PBEsol predicts that Hg5SeTe4 in I-4 has a Hill-averaged shear modulus GH of 14.20 GPa, a Young's modulus (Voigt–Reuss–Hill average) of 38.42 GPa, an elastic stiffness constant C11 of 58.90 GPa, an elastic stiffness constant C12 of 33.52 GPa, an elastic stiffness constant C13 of 38.41 GPa and an elastic stiffness constant C33 of 54.30 GPa.